compound	space group	method	spin polarisation of the current, negative for the minority spin [%]
Y2Rh3PtSi4 (yttrium rhodium platinum silicide)	No. 72	r²SCAN	0.0
LaY2Ge6 (lanthanum yttrium germanide)	No. 115	r²SCAN	0.0